Crystal & Space group & Theory & Remark & E$_{mix}$ (ref. MgLa$_{2}$ and MgCd$_{2}$, both I4/mmm) [meV atom⁻¹] \\
\hline
CdLaMg & Cmcm, no. 63 & DFT (LDA) & doubtful: it includes the strain energy of another functional's geometry & -192.3 \\